Calculated properties

the aqueous conversion of [Cd(HPO4)(H2O)5] (distorted octahedral, singlet, ligand bound by 1 phosphoryl O, protonated at phosphoryl O) to [Cd(HPO4)(H2O)6] (capped trigonal prismatic, singlet, ligand bound by 1 phosphoryl OH, protonated at coordinated phosphoryl O) (balanced by liquid water; ligand, in any protonation state: phosphate) was studied in LC-ωPBE-D3(BJ)/SMD//B3LYP-D4 with no outer waters (remark: not checked against measurements), where its ΔG°(25 °C) equals 20.3 kJ mol⁻¹. Within ωB97M-V/SMD//B3LYP-D4 with no outer waters, the aqueous conversion of [Pb(NH3)(H2O)5]²⁺ (distorted pentagonal pyramidal, singlet) to [Pb(NH3)(H2O)3]²⁺ (seesaw, singlet) (atom balance closed with H2O(liq)) (remark: not checked against measurements) is found to have a ΔG°(25 °C) of -8.5 kJ mol⁻¹.